[r2SCAN] scandium oxide (ScO) (P6_3/mmc): room-temperature resistivity = 49.8 micro-ohm cm
[PBEsol] zirconium niobium beryllium boride (Zr2NbBeB5) (P3m1): room-temperature resistivity = 8.5 micro-ohm cm
[r2SCAN] rubidium rhodium arsenide (RbRh2As2) (I4/mmm): room-temperature resistivity = 23.9 micro-ohm cm
[r2SCAN] intermetallic Rh6Sn5Bi (P31m): room-temperature resistivity = 22.4 micro-ohm cm
[r2SCAN] Ti2Hf3GeB8 (P-6m2): room-temperature resistivity = 16.4 micro-ohm cm
[PBEsol] magnesium hafnium nitride (MgHf2N3) (C2/m): room-temperature resistivity = 20.8 micro-ohm cm
[PBEsol] Zr3B4S (P63/mmc): room-temperature resistivity = 9.2 micro-ohm cm
[r2SCAN] NiCaBN (P4/nmm): room-temperature resistivity = 47.5 micro-ohm cm